Calculated properties

Experimentally, HfO2 (phase not stated) has a band gap of 6.0 eV (gate oxide). According to TASK, anatase hafnium oxide (I4₁/amd) has a calculated band gap of 5.93 eV.

According to TM, antiperovskite Sc₃AlC (Pm-3m) has a calculated band gap of 0.00 eV.

At the DFT (r2SCAN) level, LaHBrI (R3m) shows a calculated band gap of 3.74 eV.

According to WC, Ga₂AlPAs₂ (P3m1) (+1.5% (0001) biaxial strain, out-of-plane dimension fixed) has a calculated band gap of 0.78 eV.

At the hybrid DFT (HSE06) level, MgRhCuGa (F-43m) shows a calculated band gap of 0.00 eV.

According to evGW0@r2SCAN, RbScGeCl6 (P312) has a calculated band gap of 6.32 eV.

According to TASK, CaCd₃F₈ (Pm-3m) has a calculated band gap of 6.05 eV.

According to hybrid DFT (HSE06), calcite lutetium borate (R-3c) has a calculated band gap of 6.98 eV.

According to HSE03, ZnPd2Cu (Fm-3m) (+1.6% biaxial strain in the (110) plane, other dimensions held) has a calculated band gap of 0.00 eV.

According to evGW0@r2SCAN, HfPb2GeO8 (Cmm2) has a calculated band gap of 1.26 eV.

According to hybrid DFT (HSE06), silver tetraiodozincate (Ag₂ZnI₄) (I-4) has a calculated band gap of 3.16 eV.

According to HSEsol, MgHg₂Zn₂Se₅ (I-4m2) has a calculated band gap of 1.32 eV.

According to HLE17, HgZnSe₂ (P-4m2) (at p = 1.5 GPa) has a calculated band gap of 0.82 eV.

According to hybrid DFT (HSE06), Cs2ScGaTe4 (C2) has a calculated band gap of 2.65 eV.

At the MS-PBEl level, MgPtSn (F-43m) shows a calculated band gap of 0.00 eV.

At the DFT (r2SCAN) level, calcium ferrite-type strontium scandate shows a calculated band gap of 4.01 eV.

At the optPBE-vdW level, TiZrAg (I4mm) shows a calculated band gap of 0.00 eV.

Measurements on GaN (P63mc) find a band gap of 3.45 eV (298 K, direct). At the HISS level, gallium nitride (GaN) shows a calculated band gap of 4.23 eV.

At the PBEsol+D3(BJ) level, K2ZnCdSTe2 (Cm) shows a calculated band gap of 1.63 eV.

At the HSEsol+SOC level, Ta₁₀MoW (C2/m) shows a calculated band gap of 0.00 eV.

At the rev-vdW-DF2 level, CuNb2Sb3 (P-4m2) (-1.5% uniaxial strain along [001]) shows a calculated band gap of 0.00 eV.

At the evGW0@r2SCAN level, KCdAs (P4/nmm) shows a calculated band gap of 0.90 eV.

At the hybrid DFT (HSE06) level, MgPb2SnS4 (C2/m) (at 3 GPa) shows a calculated band gap of 0.65 eV.

At the hybrid DFT (HSE06) level, calcium peroxide (CaO₂) (Cmcm) ((001)-plane biaxial strain: +3%) shows a calculated band gap of 4.36 eV.